Simulation summary

r2SCAN gives Ti7Rh9 (C2/m) a density of 8.96 g/cm³, a cohesive energy of 5.92 eV/atom and a states at Fermi level of 0.60 per eV per atom.

PBEsol gives BaRh2Si2 (I4/mmm) a density of 6.73 g/cm³ and a states at Fermi level of 0.26 per eV per atom.